Computed values

Calculations on the reaction N-H* + EtI → N-C2H5* + HI (EtI = iodoethane) on amorphous Si3N4 with 4.3 NH2 and 4.3 NH per nm² (1.16 nm² cell) with r2SCAN+rVV10 (remark: one patch of a glass that a learned potential made; the slab has a lower form) yield a Bader charge of the reacting C atom at the transition state of 0.01 e and a Bader charge of the reacting I atom at the transition state of -0.59 e.